First-principles data

Compound & System & Method & Remark & Cell parameter a [Å] & b-axis lattice parameter [Å] & c-axis lattice parameter [Å] \\
\hline
polar Pca2₁ phase of Hf0.5Zr0.5O2 with 18.8 cat.% Yb and compensating vacancies on 4.69% of O sites & cell and ions relaxed to zero stress, single Hf13Zr13Yb6O61 SQS cell & r2SCAN+rVV10 & not checked against measurements; the polar phase is strongly distorted & 5.240 & 5.084 & 5.125 \\